DFT results

Within r²SCAN+U, the bismuth iron palladium oxide Bi2FePdO6 in P21/c is found to have a hole mass along the a-axis of 0.73 m₀, a hole effective mass along [010] of 0.90 m₀ and a hole effective mass mh* normal to the (001) plane of 33 m₀.
the rubidium potassium gold arsenide Rb3KAu2As2 in Pm was studied in r²SCAN+rVV10, where its hole effective mass at 14° from [101] equals 1.6 m₀, its hole effective mass at 12° from [10−1] equals 2.9 m₀ and its hole effective mass along [010] equals 3.5 m₀.
YAcGeO5 in C2/c was studied in r2SCAN, where its hole effective mass along [001] equals 0.70 m₀ and its hole effective mass along [010] equals 34 m₀.
the silver vanadium fluoride AgVF6 in C2/m was studied in r2SCAN, where its hole effective mass along [010] equals 1.4 m₀ and its hole effective mass along [001] equals 1.6 m₀.
Ba4In2Te2S5 in P4/mbm was studied in r²SCAN+rVV10, where its basal-plane hole effective mass equals 0.67 m₀ and its hole effective mass along [001] equals 1.9 m₀.
the cesium copper oxide CsCu3O2 in P-3m1 was studied in r2SCAN, where its basal-plane hole effective mass equals 0.80 m₀ and its hole effective mass along [001] equals 13 m₀.
C14H14O2Se in P-1 was studied in r²SCAN+rVV10, where its mh* (11° from c*) equals 14 m₀, its hole effective mass mh* at 5° from the b* axis equals 32 m₀ and its hole band mass in a direction inclined at 11° to [100] equals 43 m₀.
SrNbAsO6 in P312 was studied in r2SCAN, where its basal-plane hole effective mass equals 13 m₀ and its hole effective mass along [001] equals 5.5 m₀.
Ag3F8 in P21/c was studied in r2SCAN, where its hole effective mass along [010] equals 10 m₀ and its effective mass of holes at 6° to the c-axis equals 29 m₀.
Within r2SCAN, the cesium manganese hydride Cs2MnH6 in P63mc is found to have a basal-plane hole effective mass of 7.9 m₀ and a hole effective mass along [001] of 8.7 m₀.
the potassium osmium bromide KOsBr6 in C2/c was studied in r²SCAN+rVV10, where its hole band mass in a direction inclined at 3° to [100] equals 3.8 m₀, its hole effective mass along [010] equals 5.8 m₀ and its mh* (3° from c*) equals 19 m₀.
Within r2SCAN, the lithium hafnium vanadium sulfide Li3HfV2S6 in C2/m is found to have a hole band mass in a direction inclined at 16° to [100] of 1.7 m₀, a hole effective mass along [010] of 3.9 m₀ and a mh* (16° from c*) of 4.4 m₀.
the rubidium barium strontium bromide Rb2BaSrBr6 in P21/c was studied in r²SCAN+rVV10, where its mh* (2° from c*) equals 2.6 m₀, its hole band mass in a direction inclined at 2° to [100] equals 13 m₀ and its hole effective mass along [010] equals 14 m₀.
Within r²SCAN+U+rVV10, TlFeBr4 in Pnna is found to have a hole effective mass along [001] of 3.8 m₀, a hole mass along the a-axis of 3.8 m₀ and a hole effective mass along [010] of 4.8 m₀.
NaLiPo in P4/nmm was studied in r²SCAN+rVV10, where its basal-plane hole effective mass equals 0.45 m₀ and its hole effective mass along [001] equals 1.6 m₀.
KBr2Cl in Cm was studied in r²SCAN+rVV10, where its hole effective mass at 2° from [101] equals 1.6 m₀, its mh* (26° from c*) equals 2.4 m₀ and its hole effective mass along [010] equals 7.3 m₀.
geikielite (MgTiO3) was studied in r2SCAN, where its basal-plane hole effective mass equals 3.7 m₀ and its hole effective mass along [001] equals 5.0 m₀.
C26H26Br2N4O2 in P-1 was studied in r²SCAN+rVV10, where its hole band mass in a direction inclined at 2° to [100] equals 2.4 m₀ and its effective hole mass along a direction 7 degrees from the crystallographic b axis equals 44 m₀.
the manganese gold fluoride MnAu2F8 in P21/c was studied in r²SCAN+U, where its effective mass of holes at 5° to the c-axis equals 21 m₀ and its hole effective mass along [010] equals 26 m₀.
the thallium mercury gold chloride Tl2HgAuCl6 in C2/m was studied in r²SCAN+rVV10, where its effective mass of holes at 4° to the c-axis equals 3.4 m₀, its hole effective mass along [010] equals 11 m₀ and its effective hole mass along a direction tilted 4° from the normal to the b–c plane equals 33 m₀.
K3YSb2O6 in P-3m1 was studied in r2SCAN, where its basal-plane hole effective mass equals 1.3 m₀ and its hole effective mass along [001] equals 1.7 m₀.
Within r2SCAN, the yttrium aluminum boride YAl2B28 in P1 is found to have a hole effective mass at 7° from [1−11] of 1.0 m₀, an effective hole mass along a direction tilted 22° from the normal to the b–c plane of 2.0 m₀ and a hole effective mass at 21° from [011] of 4.2 m₀.
Within r²SCAN+U+rVV10, the sodium thallium iron bromide NaTlFe2Br8 in C2/m is found to have a hole effective mass along [010] of 4.4 m₀, a hole band mass in a direction inclined at 10° to [100] of 6.2 m₀ and a mh* (10° from c*) of 20 m₀.
RbAuGeSe3 in C2/m was studied in r²SCAN+rVV10, where its hole effective mass along [010] equals 0.54 m₀, its hole band mass in a direction inclined at 9° to [100] equals 1.1 m₀ and its mh* (9° from c*) equals 3.5 m₀.
RbLi2(BH4)3 in P6222 was studied in r2SCAN, where its basal-plane hole effective mass equals 1.5 m₀ and its hole effective mass along [001] equals 7.5 m₀.
the thallium plutonium hafnium selenide Tl2Pu2HfSe6 in C2/m was studied in r²SCAN+rVV10, where its hole band mass in a direction inclined at 2° to [100] equals 0.29 m₀, its hole effective mass along [010] equals 0.98 m₀ and its mh* (2° from c*) equals 16 m₀.
CaBi2ScO6 in R3 was studied in r2SCAN, where its basal-plane hole effective mass equals 4.2 m₀ and its hole effective mass along [001] equals 6.2 m₀.
the magnesium titanium oxide MgTi2O4 in P1 was studied in r²SCAN+U, where its hole band mass in a direction inclined at 18° to [100] equals 2.1 m₀ and its hole effective mass mh* at 18° from the b* axis equals 6.3 m₀.
MnCr2Ti3(PO4)6 in P1 was studied in r²SCAN+U, where its hole effective mass along [101] equals 4.5 m₀.
KLi2PS4 in I-42m was studied in r2SCAN, where its basal-plane hole effective mass equals 2.3 m₀ and its hole effective mass along [001] equals 1.8 m₀.
Within r2SCAN, PuSeF in P21/m is found to have a hole mass along the a-axis of 0.55 m₀ and a hole effective mass along [010] of 0.65 m₀.
Within r²SCAN+rVV10, C15H16O3S in Pc is found to have an effective hole mass along a direction tilted 2° from the normal to the b–c plane of 6.2 m₀, an effective mass of holes at 2° to the c-axis of 11 m₀ and a hole effective mass along [010] of 37 m₀.